Calculated properties

formula, system, functional, remark, energy relative to Ab Bc stacking [meV per unit cell], interlayer spacing between the facing atomic planes [Å], electrostatic potential step (vacuum above minus below) [mV]
parallel bilayer of BN with its upper layer shifted 5/12 of the cell's long diagonal from Ab Ab stacking, "at +1% biaxial strain, sites lettered from the bottom, anions in capitals, Ab Bc is at 1/3", r2SCAN+rVV10, not checked against measurements, 2.60, 3.316, 82.7